Calculations on AuIrMoV (Pmmm) with GGA-PBEsol yield a formation enthalpy of -0.11 eV atom⁻¹.
Calculations on AlP$_{2}$Tl (I-42d) with HSE yield a volume of 23.5 Å3/atom.
With r²SCAN, we obtain for K$_{2}$PdS$_{2}$ (Cmc2$_{1}$) an ε(0) of 8.5.
With WC, we obtain for InMg$_{3}$Rh$_{3}$ (R-3m) a density of states within about 0.2 eV of the Fermi energy of 0.284 states/eV per atom.
Calculations on S$_{4}$SnZn$_{2}$ (I-4) with HSE yield an electron band mass of 0.24 m0.
With MACE-MPA-0 (machine-learned potential), we obtain for Cl$_{4}$CsK$_{2}$Tl (P2/m) ((001) biaxial strain, ε = +0.8%) an E$_{strained}$ − E$_{unstrained}$ of 0.383 meV atom⁻¹ and a mean in-plane stress σ$_{∥}$ (positive = tensile) of 0.214 GPa.
With MACE-MPA-0 (machine-learned potential), we obtain for AlNiRhTi (F-43m) a volume of 13.7 Å3/atom.
Calculations on CrRh$_{3}$ (P6$_{3}$/mmc) with r²SCAN+rVV10 yield a magnetic moment of 0.38 μ_B/atom.